- Cu3TaSeS2Te in Cm: GGA-PBEsol energy of formation -0.50 eV/atom
- NbTi3Si4 in Pm: HSEsol density of states within about 0.2 eV of the Fermi level 0.361 states/eV per atom
- CdPbS2 in P4/mmm: MS-PBEl density of states within about 0.2 eV of the Fermi level 0.115 states/eV per atom
- TaNb2VC4 in P3m1: r²SCAN energy of formation -0.26 eV/atom
- GePb2Te3 in P-3m1: optB88-vdW volume 32.6 Å³/atom
- IrNi5 in Cmmm, -1.5% isotropic strain within the (010) plane: r²SCAN net moment 0.77 μB/atom
- Hf2V3Rh in R-3m: r²SCAN density of states within about 0.2 eV of the Fermi level 0.547 states/eV per atom, Drude plasma energy (mean over directions) 2.951 eV, Drude plasma energy (in the basal plane) 2.805 eV, Drude plasma energy (along c) 3.223 eV, resistivity times mean free path, ρλ (mean over directions) 21.33 10⁻¹⁶ Ω m², resistivity times mean free path, ρλ (in the basal plane) 23.86 10⁻¹⁶ Ω m²
- ScNb2Zn6 in P6/mmm: GGA-PBEsol calculated band gap 0.00 eV